First-principles data

| formula | space group | case | theory | remark | result |
|---|---|---|---|---|---|
| Lu4V4SeO15 | No. 1 | - | DD-RSH-CAM | - | calculated widest gap near the Fermi level 2.985 eV; calculated gap between filled and empty levels 2.985 eV |
| CoPdNi2 | P-6m2 | (11-20) surface, 5.1 Å film | vdW-DF-C09 | doubtful: it includes the strain energy of another functional's geometry | surface energy 2.79 J/m2 |
| Pb3SnSSe3 | No. 38 | - | HSEsol | - | calculated widest gap near the Fermi level 0.340 eV; calculated gap between filled and empty levels 0.340 eV |
| Li3TaO4 | No. 12 | - | r²SCAN | - | energy of formation -2.65 eV/atom |
| AgCuNiSn | No. 166 | (10-10) slab, film thickness 3.8 Å | r²SCAN | - | surface energy 1.13 J/m2 |
| InGa5Te4S2 | No. 8 | nanosheet, 2-layer slab | HISS | doubtful | electron affinity 3.70 eV |
| Mg14YSc | P4/mmm | neutral H interstitial, 64-atom cell, from the pure elements | DFT-LDA | doubtful: it includes the strain energy of another functional's geometry | defect formation energy -0.22 eV |
| CdHgTe2 | No. 122 | (110) slab, film thickness 13.8 Å | MACE-MPA-0 (machine-learned potential) | - | surface energy 0.13 J/m2 |
| MoSi2-type Au2Al | - | (101) slab, film thickness 6.2 Å | r²SCAN | - | surface energy 1.18 J/m2 |
| LuAuIn | No. 189 | (10-10) slab, film thickness 6.7 Å | GGA-PBEsol | - | surface energy 1.44 J/m2 |
| Ti4Co7Ge6 | No. 229 | point defect Bi_Ge, substituted fraction x = 1/12 | r²SCAN | - | substitution energy 2.59 eV |
| TiPtGe2 | No. 26 | - | r²SCAN+rVV10 | doubtful: it includes the strain energy of another functional's geometry | energy of formation -0.48 eV/atom |
| MoFeIr6 | P4/mmm | neutral Mo vacancy, 32-atom cell, from the pure elements | r²SCAN | not the ground state | defect formation energy 3.32 eV |
| TaRhP | P31m | neutral C interstitial, 27-atom cell | HSE | doubtful: the average over energy may be far from the value at the Fermi level itself, and can even change the other way | density of states within about 0.4 eV of the Fermi level 0.331 states/eV per atom |
| CaIn3 | No. 194 | point defect Sc_Ca, substituted fraction x = 1/6 | rev-vdW-DF2 | - | density of states within about 0.4 eV of the Fermi level 0.505 states/eV per atom |
| La2Pd7PtAl6 | No. 6 | - | r²SCAN | - | density 8.089 g/cm³; mean distance to the nearest neighbour 2.619 Å; lattice constant a 7.414 Å; lattice constant b 4.278 Å; lattice constant c 9.264 Å; β of the conventional cell 105.4 ° |
| HfCu2 | No. 191 | (11-20) slab, film thickness 12.7 Å | r²SCAN | - | surface energy 2.15 J/m2 |
| ZrTaW2C4 | No. 11 | (010) slab, film thickness 7.8 Å | HSE | - | work function 3.95 eV |
| CrB-type YGe | - | (110) slab, film thickness 11.8 Å | r²SCAN | - | mean distance to the nearest neighbour 2.799 Å; distance between the film's outermost nuclei 10.39 Å; shortest distance between two atoms 2.673 Å |
| Ti2PtAgAl2 | No. 187 | (11-20) slab, film thickness 8.8 Å | HSE | - | density of states within about 0.2 eV of the Fermi level 0.705 states/eV per atom |
| Ca2Ni3CuSi2 | No. 156 | (11-20) slab, film thickness 9.9 Å | HSE12s | - | density of states within about 0.2 eV of the Fermi level 0.452 states/eV per atom |
| KNaNb2O6 | P4/mmm | - | r²SCAN | - | volume 12.5 Å³/atom |
| Cr2Rh3Pt4 | C2/m | - | GGA-PBEsol | not the ground state | bulk modulus 249 GPa |
| Cu3Si2 | No. 166 | (10-11) slab, film thickness 6.9 Å | r²SCAN | - | work function 4.51 eV |